Computed values

## Mg2CdTeO6 [R3, rhombohedral], neutral vacancy on the cadmium sublattice, 40-atom cell, from the pure elements
HSE06 results
remark: doubtful: it includes the strain energy of another functional's geometry
formation enthalpy: 6.4 eV

## Sn2OF2 [C2/m, monoclinic], neutral vacancy on the tin sublattice (3-fold site), 30-atom cell, from the pure elements
r2SCAN results
remark: doubtful: it includes the strain energy of another functional's geometry
formation enthalpy: 2.8 eV

## Ga5AlP2As4 [P3m1], neutral P interstitial, 36-atom cell, from the pure elements
WC results
remark: doubtful: it includes the strain energy of another functional's geometry
formation enthalpy: 2.5 eV

## YCu11Zn [P-1, triclinic], neutral vacancy on the copper sublattice (next to 10 Cu), 26-atom cell, from the pure elements
r2SCAN results
formation enthalpy: 1.1 eV

## Cs2PbF6 [P-3m1, trigonal], neutral vacancy on the cesium sublattice, 27-atom cell, from the pure elements
r2SCAN results
formation enthalpy: 8.1 eV

## Co2Ni2GeSi3 [Pm], neutral Si-on-Ge antisite, 32-atom cell, from the pure elements
mBEEF results
remark: doubtful: it includes the strain energy of another functional's geometry
formation enthalpy: -0.2 eV

## Fe14CoSi [Cmmm, orthorhombic], neutral vacancy on the iron sublattice (site 3 of 6), 32-atom cell, from the pure elements
PET-OMat-S (machine-learned potential) results
formation enthalpy: 2.3 eV

## Y3Ag2Si4 [C2/m, monoclinic], neutral vacancy on the silver sublattice, 27-atom cell, from the pure elements
PBEsol results
formation enthalpy: 1.0 eV

## La2Y3ScTe6 [P-1, triclinic], neutral lanthanum self-interstitial, 36-atom cell, from the pure elements
MS-PBEl results
remark: doubtful: it includes the strain energy of another functional's geometry
formation enthalpy: 1.9 eV

## LaIr3Zn2 [P6/mmm], neutral B interstitial, 36-atom cell, from the pure elements
vdW-DF-C09 results
remark: doubtful: it includes the strain energy of another functional's geometry
formation enthalpy: -0.3 eV

## W2Ir9Pt [P4/mmm, tetragonal], neutral vacancy on the platinum sublattice, 48-atom cell, from the pure elements
r2SCAN results
formation enthalpy: 1.5 eV

## Mg2STe [I-42d, tetragonal], neutral vacancy on the magnesium sublattice, 32-atom cell, from the pure elements
PBEsol results
formation enthalpy: 3.9 eV

## SrTcO3 [Imma, orthorhombic], neutral vacancy on the strontium sublattice, 30-atom cell, from the pure elements
PBEsol results
formation enthalpy: 4.0 eV

## Ti3Ir2CuGaAl2 [Amm2, orthorhombic], neutral antisite gallium on the aluminum sublattice, 27-atom cell, from the pure elements
r²SCAN+SOC results
formation enthalpy: 0.1 eV

## HfTiMo2N4 [C2/m, monoclinic], neutral antisite hafnium on the titanium sublattice, 32-atom cell, from the pure elements
PET-OMat-S (machine-learned potential) results
formation enthalpy: 0.5 eV

## La2PdCu3Al4 [P-4m2], neutral La-on-Pd antisite, 40-atom cell, from the pure elements
LDA results
remark: doubtful: it includes the strain energy of another functional's geometry
formation enthalpy: 2.0 eV